| Compound | Space group | System | Functional | Calculated VBM–CBM gap [eV] |
|---|---|---|---|---|
| Sn2AgNi2Pd | Cmmm | biaxially strained by +2.4% in the (100) plane | HSE12s | 0.00 |